Computed values

With PBE, we obtain for ordered Hf0.6Ti0.4N (C2/m, #12) (+1.5% biaxial strain in (100), no Poisson relaxation) an average distance from each atom to its closest neighbor of 2.200 angstrom, a shortest bond length from Hf to its first coordination sphere of 2.229 angstrom and a maximum first-shell Hf–neighbour separation r_max of 2.289 angstrom.
With PBEsol, we obtain for Ge7Si3 (R3m) (+3% biaxial strain in the (0001) plane, other dimensions held) an average distance from each atom to its closest neighbor of 2.451 angstrom, a shortest bond length from Si to its first coordination sphere of 2.425 angstrom and a maximum first-shell Si–neighbour separation r_max of 2.477 angstrom.
Calculations on Cd2YCP (P4mm) (on the lattice of Mg2YCP) with r²SCAN yield an average distance from each atom to its closest neighbor of 2.323 angstrom and a mean Cd-site bond distance (CN = 2) of 2.142 angstrom.
Calculations on silver monofluoride (Fm-3m, #225) (in the unit cell of NaF) with LDA yield an average distance from each atom to its closest neighbor of 2.262 angstrom and a mean Ag-site bond distance (CN = 6) of 2.262 angstrom.
Calculations on Co3Pd (Imm2) (-3% uniaxial strain along [100], other dimensions held) with PBEsol yield an average distance from each atom to its closest neighbor of 2.467 angstrom, a shortest bond length from Pd to its first coordination sphere of 2.491 angstrom and a maximum first-shell Pd–neighbour separation r_max of 2.547 angstrom.
With PBE, we obtain for AuFeV2O7 (C2, #5) (+1.5% biaxial strain in (001), no Poisson relaxation) an average distance from each atom to its closest neighbor of 1.787 angstrom, a shortest bond length from V to its first coordination sphere of 1.684 angstrom and a maximum first-shell V–neighbour separation r_max of 1.811 angstrom.
With PBEsol, we obtain for Hf2CoNi3Si4 (C222, #21) (ε = -3% along [100], all other strain components zero) an average distance from each atom to its closest neighbor of 2.329 angstrom, a shortest bond length from Co to its first coordination sphere of 2.214 angstrom and a maximum first-shell Co–neighbour separation r_max of 2.214 angstrom.
Calculations on a sheet of MoReS4 (+1.6% biaxial strain in its plane) with PBE yield an average distance from each atom to its closest neighbor of 2.395 angstrom, a thickness between the outermost atoms of 3.176 angstrom, a shortest bond length from Mo to its first coordination sphere of 2.406 angstrom and a maximum first-shell Mo–neighbour separation r_max of 2.472 angstrom.
Calculations on ordered Hf0.5Ti0.5N (P4/mmm, #123) (in the unit cell of HfZrN2) with LDA yield an average distance from each atom to its closest neighbor of 2.248 angstrom and a mean Ti-site bond distance (CN = 6) of 2.249 angstrom.
Calculations on Fe2PtNi (P4mm, #99) (ε = +3% along [001], all other strain components zero) with PBEsol yield an average distance from each atom to its closest neighbor of 2.553 angstrom, a shortest bond length from Fe to its first coordination sphere of 2.522 angstrom and a maximum first-shell Fe–neighbour separation r_max of 2.693 angstrom.
Calculations on TiBiFe2O6 (R3, #146) (+2% biaxial strain in (0001), no Poisson relaxation) with PBEsol yield an average distance from each atom to its closest neighbor of 2.005 angstrom, a shortest bond length from Bi to its first coordination sphere of 2.308 angstrom and a maximum first-shell Bi–neighbour separation r_max of 2.462 angstrom.
Calculations on AgFeF4 (Cmmm) (-1.5% uniaxial strain along [100], other dimensions held) with PBEsol yield an average distance from each atom to its closest neighbor of 1.998 angstrom, a shortest bond length from Fe to its first coordination sphere of 1.880 angstrom and a maximum first-shell Fe–neighbour separation r_max of 2.013 angstrom.
With LDA, we obtain for PtAgPb (Imma, #74) (applied [010]–[100] shear of +0.75%) an average distance from each atom to its closest neighbor of 2.801 angstrom, a shortest bond length from Pb to its first coordination sphere of 3.005 angstrom and a maximum first-shell Pb–neighbour separation r_max of 3.452 angstrom.
Calculations on ordered CdS0.125Se0.875 (Pm, #6) (applied [100]–[001] shear of +2.25%) with PBEsol yield an average distance from each atom to its closest neighbor of 2.609 angstrom, a shortest bond length from Se to its first coordination sphere of 2.627 angstrom and a maximum first-shell Se–neighbour separation r_max of 2.653 angstrom.
With PBEsol, we obtain for CoPt2Si6 (I4/mmm, #139) (applied [100]–[001] shear of +2.25%) an average distance from each atom to its closest neighbor of 2.392 angstrom, a shortest bond length from Co to its first coordination sphere of 2.327 angstrom and a maximum first-shell Co–neighbour separation r_max of 2.339 angstrom.
With PBEsol, we obtain for LiInTe2 (R3m) (+2% biaxial strain in the (0001) plane, other dimensions held) an average distance from each atom to its closest neighbor of 2.739 angstrom, a shortest bond length from In to its first coordination sphere of 2.689 angstrom and a maximum first-shell In–neighbour separation r_max of 2.923 angstrom.